DFT results

r2SCAN meta-GGA run on Ac6NpO12 (space group R-3), (0001) surface finished: adsorption energy of whole H2O in the try's functional = -0.80 eV
r2SCAN meta-GGA run on MnPdO4 (space group P21/c), (11-1) surface finished: adsorption energy of whole H2O in the try's functional = -1.18 eV